First-principles data

With r2SCAN+rVV10, we obtain for the etch step (*NH)2(*O)Si(OH) + HF(g) → (*NH)2(*O)SiF + H2O(g) (HF replacing OH) on Si2N2O (amorphous, surface groups per nm²: 1.7 NH2, 3.4 OH, 3.4 NH) (Si center, neighbors before reaction O (1.62 Å), O (1.66 Å), N (1.70 Å) and N (1.73 Å), scission of the 1.62 Å bond, 1.18 nm² cell) (remark: this method missed its lab check on barriers; its edge-sharing tetrahedra may be unusually reactive; one patch of a glass that a learned potential made; one site of one small amorphous model; the surface is metastable, as it has a lower form) an activation barrier relative to the adsorbed reactants of 1.27 eV, an ETS (relative to separated reactants) of 0.60 eV and a reverse activation barrier with respect to the adsorbed final state of 1.33 eV.
Calculations on (1-ethyl-1,4-cyclohexadiene)(ethylbenzene)ruthenium adsorbed on a full inhibitor layer of butanal (bound by butanal → C4H8O*; 0.9 per nm²) on amorphous Si3N4 with 4.3 NH2 and 4.3 NH per nm² (1.16 nm² cell) with transition-state theory on optB88-vdW//r2SCAN+rVV10 (remark: not checked against measurements; one patch of a glass that a learned potential made; the slab has a lower form; with estimated vibrations) yield an activation energy for molecular desorption from the Arrhenius equation at 250 °C of 1.19 eV, a log10(k_des/s⁻¹) for molecular desorption at 150 °C of 4.9, a log10(k_des/s⁻¹) for molecular desorption at 250 °C of 7.7 and a log10(k_des/s⁻¹) for molecular desorption at 350 °C of 9.5.
With PBEsol, we obtain for Zn and Ta co-doped wurtzite GaN (8.33% and 4.17% of cation sites, respectively) (σ = 0, single SQS configuration, Ga42Zn4Ta2N48) (remark: not checked against measurements) a lattice parameter a of 3.199 Å and a lattice parameter c of 5.202 Å.
With ωB97X-D3(BJ), we obtain for gaseous Nb(O)Me (name: methyloxoniobium) a zero-point energy EZP of 1.006 eV, a lowest vibrational frequency in the harmonic approximation of 136 cm⁻¹ and a highest harmonic vibrational frequency of 3146 cm⁻¹.
With RPBE//rev-vdW-DF2, we obtain for the reaction MoF* → Mo* + F* on Mo/N-terminated β-Mo2N(001) an Ea from the adsorbed reactant of 1.29 eV.
Calculations on the reaction Hf(NEtMe)4 → C12H31HfN4* + H* (by C-H scission; Hf(NEtMe)4 = tetrakis(ethylmethylamido)hafnium) at a full inhibitor layer of acetic acid (bound by AcOH → C2H3O2* + ½ H2; 7.6 per nm²), less one molecule per cell, on clean ruthenium (0001) surface (1.57 nm² supercell) with r2SCAN+rVV10 (remark: not checked against measurements) yield an apparent activation energy relative to the separated reactants of 0.33 eV, an activation energy from the adsorbed state of 1.08 eV, a shift of the transition-state energy by the inhibitor, inhibited less uninhibited surface, each at its best site of 3.79 eV and a reaction energy to the adsorbed products, relative to the separated reactants of 0.22 eV.
Calculations on wurtzite Al0.67Sc0.33N with Ca on 8.33% of the cation sites and Hf on 8.33% of the cation sites (stress-free, one quasi-random Al24Sc16Hf4Ca4N48 cell, single domain) with HSE06 (remark: the same calculation in r2SCAN+rVV10 missed its lab check; uncertain, as one strain is very soft; functionals disagree widely) yield a piezoelectric strain constant d33 of 55.4 pm/V.
With LAK on r2SCAN geometries, we obtain for a Zn atom (bonded to 4 O at 1.92 to 2.03 Å) in amorphous InGaZnO4 of low density (5.53 g/cm³) (defect-free, quenched sample 8) (remark: such values missed their lab check; a learned potential made the glass) a ⁶⁷Zn quadrupolar coupling constant C_Q of 9.4 MHz.
Calculations on the step in which adsorbed Co(CO)3(NO) and adsorbed O react to give adsorbed Co(CO)2(NO) and adsorbed CO2 on Co(0001) with harmonic transition-state theory on RPBE//rev-vdW-DF2 (remark: only an estimate, as no saddle converged) yield a log10 of the reverse reaction rate per site in s⁻¹ at unit coverages and 300 °C of -3.2.
With HSE06 on r2SCAN geometries, we obtain for an H atom (neighbours Ga at 1.56 Å (which has 3 O); nearest O at 2.92 and 2.95 Å) at an O vacancy holding one H (charge +1; as H on metal; the missing O was bonded to 1 In, 1 Ga and 1 Zn; nearest metals Ga at 1.9 Å, Zn at 2.3 Å, In at 2.6 Å, Zn at 3.0 Å and In at 3.5 Å) in amorphous In-Ga-Zn oxide (In:Ga:Zn = 4:2:3) (remark: such values missed their lab check, which had only other elements; a learned potential made the glass) a ²H C_Q of 0.075 MHz and a quadrupolar asymmetry parameter ηQ of 0.10.
With HSE06 on r2SCAN geometries, we obtain for an O atom (bonded to 2 Ga and 1 Zn; 3.28 Å from the defect) at an O vacancy holding one H (charge +1; as H on metal; the missing O was bonded to 2 In and 1 Ga; nearest metals In at 2.0 Å, In at 2.4 Å, Ga at 2.4 Å, Ga at 3.2 Å and Zn at 3.5 Å) in In-Ga-Zn oxide (amorphous, 3:1:2 metal atomic ratio) (remark: such values missed their lab check; a learned potential made the glass) an electric quadrupole coupling constant C_Q of the O-17 nucleus of 5.75 MHz.
With r2SCAN + SOC, we obtain for B20 rhodium monosilicide (space group P213) (structure optimized with r2SCAN) a ballistic conductance per unit area across the (001) plane of 0.0929 ×10¹⁵ S/m², a ballistic conductance per unit area across the (110) plane of 0.0961 ×10¹⁵ S/m² and a ballistic conductance per unit area across the (111) plane of 0.0978 ×10¹⁵ S/m².